First-principles data

Formula; Space group; Theory; Modulus of elasticity in shear [GPa]; Young's modulus E [GPa]
Be5Zr3Si; P-6m2; r²SCAN; 112; 261